Calculated properties

## AgCuAl2Se4 (I-4)
vdW-DF2 results
remark: without LO-TO splitting
highest Γ-point phonon frequency: 327 1/cm